First-principles data

gas-phase dissociative ionization e⁻ + Mo(SiMe3)F5 → MoF5⁺ + SiMe3 + 2 e⁻ by B2GP-PLYP-D3(BJ)//ωB97X-D3(BJ) (remark: not checked against measurements; the neutral has a lower form) -> 0 K thermochemical threshold energy 11.52 eV
gas-phase ion-pair formation e⁻ + InEtCl2 → InEtCl⁺ + Cl⁻ + e⁻ by r2SCAN-D4//ωB97X-D3(BJ) (remark: not checked against measurements) -> 0 K thermochemical threshold energy 7.17 eV
the gas-phase ion-pair formation e⁻ + SbEtCl2 → SbEtCl⁺ + Cl⁻ + e⁻ by r2SCAN-D4//ωB97X-D3(BJ) (remark: not checked against measurements) -> 0 K thermochemical threshold energy 7.73 eV
gas-phase DEA channel Al(PH3) + e⁻ → Al⁻ + PH3 by ωB97M-V//ωB97X-D3(BJ) (remark: not checked against measurements) -> 0 K thermochemical threshold energy -0.08 eV